Within HISS, the GaIn₄Te₃Se₂ (112̄0) surface in #166 (d_slab = 8.4 Å) (remark: doubtful: it includes the strain energy of another functional's geometry) is found to have a surface formation energy of 0.2 J m⁻².